Simulation summary

1. hydrogenated a-SiC containing 42 atom % H (Si₄₀C₄₄H₆₀ supercell), reaction Si-CH3 + H2S → Si-SH + CH4 of one molecule with one Si-CH3 bond, at one 1.89 Å bond picked as typical, with the attacked Si bonded to 4 C, and the leaving C to 3 H and 1 Si at angles of 111°, 111° and 112° to the bond, with the molecule beside it, before it reacts: r2SCAN+rVV10 (remark: the glass is a bond-switching model) Si(attacked)–C(leaving) distance 1.88 Å, Si···S separation of the attacked centre and the guest molecule's S 4.02 Å, S–H distance (S from the molecule, H the transferred atom) 1.34 Å, distance of the transferred hydrogen atom from the leaving carbon atom 2.79 Å
2. amorphous Si₄₀O₄₀N₁₈C₁₀H₁₄ cell representing SiOCN with 11 at.% H, reaction Si-C + HCl → Si-Cl + H-C of one molecule with one Si-C bond, at one 2.03 Å bond picked for a low transition state, with the attacked Si bonded to 1 O, 1 N and 2 C, and the leaving C to 4 Si at angles of 99°, 115° and 116° to the bond, in the product: r2SCAN+rVV10 (remark: the glass is a bond-switching model) Si(attacked)–C(leaving) distance 3.43 Å, Si···Cl separation of the attacked centre and the guest molecule's Cl 2.12 Å, Cl–H distance (Cl from the molecule, H the transferred atom) 3.47 Å, distance of the transferred hydrogen atom from the leaving carbon atom 1.09 Å